First-principles data

| formula | system | theory | remark | quadrupole coupling C_Q of ¹⁷O [MHz] | field-gradient asymmetry η |
|---|---|---|---|---|---|
| amorphous In-Zn-O with In:Zn = 1:5 | O atom (bonded to 4 Zn; 3.95 Å from the defect) at an O vacancy (charge +2; the missing O was bonded to 2 In and 2 Zn; nearest metals Zn at 2.3 Å, Zn at 2.4 Å, In at 2.4 Å, In at 2.7 Å and Zn at 2.9 Å) | DFT-r2SCAN | such values missed their lab check; a learned potential made the glass | -1.93 | 0.65 |